Q: What does PET-OMat-S (machine-learned potential) give for Co2FeSi [No. 225] (+2.25% biaxial strain in the (001) plane, other dimensions held) (remark: without LO-TO splitting)?
A: The top zone-centre optical mode is 274 1/cm.

Q: What does DFT (r2SCAN) give for ordered Ba0.5Sr0.5NbO3 [No. 225] (at 7.5 GPa)?
A: The unit-cell parameter a is 8.039 Å, the ρ is 6.478 g cm⁻³, the nearest-neighbor distance averaged over all atoms is 2.176 Å, the shortest Ba nearest-neighbour distance is 2.842 Å, the maximum first-shell bond length around barium is 2.842 Å and the ΔV/V0 is -3.622 %.

Q: What does DFT (PBEsol) give for ordered CdSn0.5Si0.5P2 [No. 82] (remark: without LO-TO splitting)?
A: The top zone-centre optical mode is 453 1/cm.

Q: What does PET-OMAD-S (machine-learned potential) give for ordered In0.8Al0.2Sb0.2P0.8 [No. 44]?
A: The longitudinal sound velocity vl (polycrystalline) is 4.649 km s⁻¹, the polycrystalline transverse sound velocity is 2.510 km s⁻¹ and the Debye temperature (elastic) is 281.8 K.

Task: estimate the DFT-LDA result for AuCu3Hg4 [No. 123].
Answer: calculated energy gap 0.00 eV

Task: estimate the DFT (PBEsol) result for Sr4SbBr5 [No. 12].
Answer: cell volume per atom 37.2 Å³ per atom

Task: estimate the DFT (r2SCAN) result for Zr2MnRh [No. 123].
Answer: mean density of states in a window of roughly ±0.4 eV centred on EF 0.385 states/eV per atom

Q: What does PET-MAD-S 1.6 (machine-learned potential) give for TaNbPd [No. 129]?
A: The lowest zone-center optical phonon frequency (negative if imaginary) is 73.73 1/cm.

Task: estimate the hybrid DFT (HSE06) result for CaCu4Zn2 [No. 139] (on the lattice of CaAg4Zn2).
Answer: calculated energy gap 0.00 eV

Q: What does DFT (PBEsol) give for Zr4NiCu [No. 65]?
A: The cell volume per atom is 18.3 Å³ per atom.

Task: estimate the SevenNet-0 (machine-learned potential) result for ZrNiAgAl [No. 187].
Answer: B0 141 GPa

Q: What does DFT (PBEsol) give for ZnSiAs2 [No. 160] (-2% biaxial strain in the (11-20) plane)?
A: The lowest zone-center optical phonon frequency (negative if imaginary) is 55.67 1/cm.